compound & symmetry & system & method & remark & result \\
\hline
uncovered (-111) face of HfO$_{2}$ in the monoclinic phase & - & one impact of a neutral 5 eV O atom, incidence: normal, impact parameters: 0.80 Å (O, 1.2 Å deep) and 1.59 Å (Hf, 1.2 Å deep), slab temperature: 0 K, depth origin: topmost host atom, positive downward & r2SCAN molecular dynamics & one trajectory, not a mean & r(projectile–nearest atom) at t = 46.1 fs 1.40 Å; r(projectile–nearest atom) at t = 70.5 fs 1.85 Å; r(projectile–nearest atom) at t = 94.2 fs 1.37 Å; r(projectile–nearest atom) at t = 133 fs 1.37 Å; r(projectile–nearest atom) at t = 201.3 fs 1.78 Å; r(projectile–nearest atom) at t = 237 fs 1.52 Å \\
aqueous oxidation of the Si-H bond of Si(SiH3)(PH2)(OH)-H (a cluster model of silicon with phosphorus) by HO2⁻ & - & extra explicit H2O: 3, etchant: 1 mol/L, reaction type: multistep oxidation & DLPNO-CCSD(T)/CBS//B3LYP-D4 plus ωB97M-V/SMD solvation & this method missed its lab check; the change with temperature is unreliable & log₁₀(k$_{TST}$/s⁻¹) per bond (80 °C, [etchant] = 1 M) 5.9 \\
B3 AlP & - & As incorporated on the P sublattice, neutral point defects, number density 1·10²⁰ cm⁻³ & r2SCAN + T-matrix and Boltzmann transport & this method missed its lab check & average phonon-defect scattering rate at 1 THz 0.10 ns⁻¹; average phonon-defect scattering rate at 1.5 THz 0.65 ns⁻¹; average phonon-defect scattering rate at 2 THz 3.1 ns⁻¹; average phonon-defect scattering rate at 3 THz 68 ns⁻¹; average phonon-defect scattering rate at 4 THz 71 ns⁻¹; average phonon-defect scattering rate at 6 THz 40 ns⁻¹ \\
cubic Ta & Im-3m & phosphorus atoms randomly occupying tantalum lattice sites, 12.0 defects per 100 lattice sites & LDA on PBEsol geometries & the lattice partly rebuilt itself on relaxing & N(E$_{F}$) 0.86 states/(eV atom) \\
reduced-density amorphous InGaZnO$_{4}$ (ρ = 4.75 g cm⁻³) & - & O atom (neighbours Zn at 1.95 Å (which has 4 O), Zn at 2.00 Å (4 O), Zn at 2.05 Å (4 O), In at 2.06 Å (6 O)), melt-quench model no. 3, without defects, 1 eV smearing, energy calibration from the experimental ZnO peak position & r2SCAN with a full core hole & not checked against measurements; a learned potential made the glass & O K-edge absorption cross section at the 1st of 5 peaks 0.92 Mb; O K-edge absorption cross section at the 2nd of 5 peaks 0.93 Mb; O K-edge XANES peak cross-section (peak 3 of 5) 0.69 Mb; σ$_{peak}$ (O K-edge, peak 4 of 5) 0.48 Mb; σ$_{peak}$ (O K-edge, peak 5 of 5) 0.39 Mb \\
gas-phase oxidative addition Pt(CH3)2(cod) + HCl → PtH(CH3)2(cod)Cl & - & cod: 1,5-cyclooctadiene & PBE0-D3(BJ)//ωB97X-D3(BJ) & the same calculation in ωB97M-V missed its lab check on activation energies & ΔH‡(298 K) relative to separated reactants on the singlet surface 92.9 kJ/mol \\
gas-phase dissociation GaH(OtBu)⁺ → GaH⁺ + OtBu & - & - & ωB97M-V//ωB97X-D3(BJ) & not checked against measurements & E$_{diss}$ at 0 K 4.09 eV \\
a-In-Ga-O (cation ratio In:Ga = 1:2) & - & Ga atom (neighbours O at 1.88, 1.94, 2.11 and 2.12 Å; nearest metal Ga at 2.87 Å; 1.88 Å from the defect) with the most spin in its sphere at an O vacancy (charge +1; the missing O was bonded to 2 In and 1 Ga; nearest metals Ga at 1.9 Å, In at 2.7 Å, Ga at 3.0 Å, Ga at 3.2 Å and In at 3.2 Å) & LAK on r2SCAN geometries & not checked against measurements; a learned potential made the glass; it may ionize in a larger cell; the isotropic part lacks core polarization; this form is never the stable one in HSE06 & Fermi contact term of the ⁶⁹Ga nucleus 4059 MHz; smallest-magnitude ⁶⁹Ga A-tensor principal value 3983 MHz; intermediate-magnitude ⁶⁹Ga A-tensor principal component 3990 MHz; largest-magnitude principal value of the ⁶⁹Ga hyperfine tensor 4205 MHz \\